* ferroelectric Pca2_1 Hf0.5Zr0.5O2(111) film sandwiched between Ru(0001) electrodes under short-circuit conditions, 6 cation planes thick, ordered alloy, hcp Ru strained to fit the film, abrupt single-domain model, polarization counted from cubic fluorite, with Si in place of all the outermost cations at its top interface, polarized away from the top interface: LDA on r²SCAN+rVV10 geometries (remark: the same calculation in HSE06 missed its lab check; the film became distorted at an interface) electron injection barrier at the electrode from which the polarization points away 1.35 eV, n-type Schottky barrier with polarisation pointing towards the interface 1.64 eV, Schottky barrier for holes ΦBp (P away from the contact) 2.53 eV, φBp at the interface where P points from the film into the electrode 2.24 eV
* β-Si3N4(0001) with 6.0 NH2 and 6.0 NH per nm², O atom (in C5MoO5; bonded to C; 2.7 Å above the adsorbate-free surface's top heavy atom; one of 4 alike) of the adsorbed product of the step Mo(CO)6 → Mo(CO)5* + CO, coverage 0.67 per nm²: PBEsol ΔSCF on r²SCAN+rVV10 geometries (remark: its lab check passed, but had no case like this; the product may have lower forms) O 1s core-level binding energy (CLBE, from the surface's pre-adsorption vacuum level, aligned to one measured peak) 537.29 eV
* NbI5 (P-1): optB88-vdW//rev-vdW-DF2 (remark: not checked against measurements; has imaginary modes) Gf at 200 °C vs. solid Nb and I2 gas at 1 bar (harmonic) -0.525 eV/atom, Gf at 300 °C vs. solid Nb and I2 gas at 1 bar (harmonic) -0.462 eV/atom, Gf at 400 °C vs. solid Nb and I2 gas at 1 bar (harmonic) -0.401 eV/atom
* an isolated pair of neutral Al and Pd atoms, lowest electronic state found, the interaction energy over the bare nuclei's repulsion: scalar-relativistic r²SCAN (remark: not checked against measurements) ratio of the interatomic potential to the unscreened nuclear Coulomb repulsion at 1.1 Å 0.00752, ratio of the interatomic potential to the unscreened nuclear Coulomb repulsion at 1.2 Å 0.00494, ratio of the interatomic potential to the unscreened nuclear Coulomb repulsion at 1.3 Å 0.00316, ratio of the interatomic potential to the unscreened nuclear Coulomb repulsion at 1.4 Å 0.00192, ratio of the interatomic potential to the unscreened nuclear Coulomb repulsion at 1.5 Å 0.00105, ratio of the interatomic potential to the unscreened nuclear Coulomb repulsion at 1.6 Å 0.000432
* [Zn(NH3)3(OH)]+ in water, tetrahedral, S = 0: B3LYP-D4/C-PCM with no outer waters length of the O–H bond to the most positive H atom 0.967 Å, vibrational ZPE 330.4 kJ/mol, ligancy of Zn 4
* amorphous Al2O3 with 7.2 OH per nm², reaction O-H* + WCl5 → O-WCl4* + HCl at a full inhibitor layer of bis(dimethylamino)dimethylsilane (bound by SiMe2(NMe2)2 + H* → SiC4H12N* + C2H7N; 1.8 per nm²), less one molecule per cell,, 1.11 nm² cell: rev-vdW-DF2//r²SCAN+rVV10 (remark: not checked against measurements; one patch of a glass that a learned potential made; the slab has a lower form) TS energy relative to separated reactants -1.09 eV, barrier height measured from the adsorbed state 0.59 eV, ΔETS, inhibited minus uninhibited surface, each at its best site 0.11 eV, adsorbed-product state energy with respect to the isolated reactants -1.83 eV, net reaction energy with reactants and products at infinite separation -1.45 eV
* CuAu-I ordered InGaAs2 (P-4m2), interstitial Ni, an ordered alloy, in the lowest form on its migration path: HSE06 hybrid DFT (remark: a rival form or path lies close; not checked against measurements) relaxation volume in charge state 0 6.3 Å³
* AlN, C(i), charge +3, spin 1/2, about C3v symmetry, nucleus: N with 1 C at 1.47 Å and 3 Al at 1.94 to 2.01 Å, 1.47 Å from the atom with the most spin, mean of 3 alike: r²SCAN on HSE06 geometries (remark: this charge is never the stable one; a lower, rearranged state exists; in a test radical the isotropic part was over 25% off the all-electron value) isotropic hyperfine parameter A_iso of ¹⁴N 12.5 MHz, b(¹⁴N) in A∥ = a + 2b 4.95 MHz
* Rh_3/α-MoO3(010) (clean surface), minimum-energy configuration found, non-reacted with the surface: r²SCAN+rVV10 (remark: this method missed its lab check) average adatom–adatom binding energy per atom of the cluster, isolated-adatom reference (positive = attractive) 0.25 eV, ΔE per atom relative to bulk metal 2.05 eV, average binding energy per atom of the supported cluster, free-atom reference (positive = bound) 3.74 eV
* Sc,Nb-codoped polar orthorhombic Hf0.5Zr0.5O2 (Pca2₁) with 12.5% Sc and 12.5% Nb on the cation sites, zero pressure, one Hf12Zr12Sc4Nb4O64 SQS: DFT-LDA (remark: not checked against measurements) cell length a 5.177 Å, lattice constant b 4.966 Å, cell parameter c 4.991 Å
* gas-phase dissociative electron attachment e⁻ + SnEt3Cl → SnEt3 + Cl⁻: ωB97M-V//ωB97X-D3(BJ) (remark: not checked against measurements) Eth (thermochemical, 0 K) 0.72 eV
* reaction AlH2(Cp)* → AlH2* + (Cp)* on Al/Sc-terminated Al3Sc(111): r²SCAN+rVV10//rev-vdW-DF2 (remark: this method puts whole depositions too far uphill) reaction energy for separately adsorbed reactants and products -0.92 eV